Simulation summary

transition-state theory on r²SCAN+rVV10 (no better than guessing on published processes) predicts that the initial uptake of MoCl5 after the inhibitor 3-hexyne (100 Pa; a layer with a one-molecule gap in each cell wherever it stays) on pristine Mo(110) against hydroxylated m-ZrO2(-111) carrying 4.5 μ-OH per nm² (precursor at 10 Pa) (remark: this method missed its lab check on sticking probabilities; first steps on ideal surfaces, not a film's selectivity; this approach missed its lab check on selectivity; uptake on Mo(110) may be too high; uptake on ZrO2 is rough) has a log10 uptake rate on Mo(110) minus log10 uptake rate on ZrO2 at 250 °C of 0.0, a log10 uptake rate on Mo(110) minus log10 uptake rate on ZrO2 at 400 °C of 0.0 and a log10 uptake rate on Mo(110) minus log10 uptake rate on ZrO2 at 550 °C of 0.0.